DFT results

Nb2Mo2O11 (R-3m) by rVV10 (remark: without LO-TO splitting) -> highest Γ-point phonon frequency 984 1/cm
Pt3Ag (P-6m2) by r2SCAN meta-GGA -> lattice parameter along the a axis 2.759 Å, length of lattice vector c 9.519 Å
Nb2Co3Cu (Ama2), (010) surface, 12.3 Å film by HSE06 hybrid DFT -> electronic density of states near the Fermi level (within about 0.2 eV) 0.442 states/eV per atom, spin polarisation of the electronic states near the Fermi level 7.23 %, max. atomic spin moment m_s 2.163 μ_B
K2ThAu2Te4 (C2/m) by DFT (PBEsol) -> incompressibility 19 GPa